DFT results

## amorphous InGaZnO4, O atom (neighbours Ga at 1.91 Å (which has 4 O), Zn at 2.10 Å (4 O), In at 2.17 Å (4 O), Zn at 2.19 Å (4 O); 2.59 Å from the defect) at interstitial H (charge 0; as H on metal; nearest metals Zn at 1.8 Å, Zn at 2.7 Å, Ga at 3.0 Å, Ga at 3.3 Å and Ga at 3.3 Å)
r2SCAN results
remark: a learned potential made the glass; this form is never the stable one in HSE06
s-like net spin within the atom's PAW radius: 0.004 electrons
p spin population ρp inside the atom's PAW sphere: 0.057 electrons